Compound & Space group & System & Theory & Remark & Result \\
\hline
TiSn3SSe7 & P3m1 & at 4 GPa & HSE06+D3(BJ) & - & calculated minimum direct energy gap 0.772 eV \\
Sc$_{3}$Ga$_{2}$Al$_{2}$N$_{7}$ & R3m, no. 160 & under uniaxial strain of -1.2% in the [11$\bar{2}$0] direction & HSE06 & - & calculated minimum direct energy gap 2.370 eV; harmonic average of the effective mass of holes over crystal directions 0.612 m_0; energy relative to the unstrained structure 1.837 meV per atom; stress along the uniaxial loading direction (positive for tension) -5.032 GPa \\
ZrSeTe & C2/m & - & HSE06+D3(BJ) & doubtful & calculated minimum direct energy gap 0.508 eV \\
Ag$_{3}$SO$_{3}$F$_{3}$ & R3, no. 146 & - & HSE06 & - & calculated minimum direct energy gap 1.804 eV \\
C$_{4}$H$_{5}$NO$_{4}$Se & P$\bar{1}$, no. 2 & under uniaxial strain of +1.6% in the [010] direction & rVV10 & - & calculated minimum direct energy gap 2.489 eV \\
CaZnC$_{2}$O$_{6}$ & R$\bar{3}$, no. 148 & - & r2SCAN & - & calculated minimum direct energy gap 5.710 eV \\
La$_{2}$Mo$_{4}$O$_{15}$ & P2$_{1}$/c, no. 14 & +0.5% biaxial strain parallel to (001) & r2SCAN & - & calculated minimum direct energy gap 3.689 eV \\
RbHgNO$_{3}$Cl$_{2}$ & P6$_{3}$/mmc, no. 194 & in the CsHgNO$_{3}$Cl$_{2}$ lattice & HSE06 & - & calculated minimum direct energy gap 4.788 eV \\
Rb$_{2}$CaMgSb$_{2}$ & P$\bar{4}$m2, no. 115 & - & HSE06 & - & calculated minimum direct energy gap 1.813 eV; polycrystalline shear modulus in the Voigt-Reuss-Hill approximation 12.09 GPa; Young's modulus E in the Hill approximation 30.32 GPa; second-order elastic constant C$_{11}$ 44.01 GPa; second-order elastic constant C$_{12}$ 8.96 GPa; second-order elastic constant C$_{13}$ 12.55 GPa \\
Be2Zn3S4Te & R3m & - & HSE06 & - & calculated minimum direct energy gap 2.374 eV; median of the optical transition energies 7.201 eV \\
double perovskite LiLa$_{2}$NbO$_{6}$ & - & +1.2% biaxial strain parallel to (001) & HSE06 & - & calculated minimum direct energy gap 5.225 eV; energy relative to the unstrained structure 1.505 meV per atom; average in-plane stress (σ$_{xx}$ + σ$_{yy}$)/2 (tensile > 0) 1.740 GPa \\
La2CdPtO6 & R-3 & -1.2% uniaxial strain along [1-100] & GW (G0W0@r²SCAN) & - & calculated minimum direct energy gap 3.443 eV \\
Li$_{2}$CN$_{2}$ & I4/mmm, no. 139 & - & LDA & - & calculated minimum direct energy gap 3.432 eV \\
C$_{10}$H$_{11}$NTe & P$\bar{1}$, no. 2 & external pressure of 2 GPa & r²SCAN+D3(BJ) & - & calculated minimum direct energy gap 2.900 eV \\
HgGaAlSe$_{3}$Te & P1, no. 1 & - & HSE06 & - & calculated minimum direct energy gap 2.011 eV; harmonic average of the effective mass of holes over crystal directions 0.323 m_0 \\
NaLiZnO2 & P3m1 & -2.4% uniaxial strain along [0001] & PBEsol & - & calculated minimum direct energy gap 1.668 eV \\
Sn$_{3}$HfS$_{3}$Se$_{5}$ & P3m1, no. 156 & -2% biaxial strain parallel to (0001) & HSE06 & - & calculated minimum direct energy gap 1.567 eV; median of the optical transition energies 5.415 eV \\
SiSb$_{4}$Te$_{7}$ & P$\bar{3}$m1, no. 164 & - & r2SCAN & - & calculated minimum direct energy gap 0.278 eV \\
Sb$_{2}$Se$_{2}$Te & R3m, no. 160 & - & B1WC & - & calculated minimum direct energy gap 0.861 eV \\
Ag4C4N4Te3S & Pm & +4.5% biaxial strain in the (001) plane, other dimensions held & HSE06 & - & calculated minimum direct energy gap 2.658 eV; median of the optical transition energies 6.392 eV \\
Cd3HgS4 & R3m & +1% biaxial strain in the (11-20) plane & HSE06 & - & calculated minimum direct energy gap 1.406 eV; median of the optical transition energies 6.417 eV \\
C54 RuAl$_{2}$ & - & - & TPSS & doubtful: the gap is so narrow that the bands may be crossed or inverted & calculated minimum direct energy gap 1.233 eV \\
In$_{4}$Te$_{2}$SeS & R3m, no. 160 & +2.25% biaxial strain parallel to (0001) & B3PW91 & - & calculated minimum direct energy gap 0.840 eV \\
Ga$_{2}$Al$_{2}$NAs$_{3}$ & P$\bar{4}$m2, no. 115 & in the In$_{2}$Al$_{2}$NAs$_{3}$ lattice & r2SCAN & - & calculated minimum direct energy gap 0.422 eV \\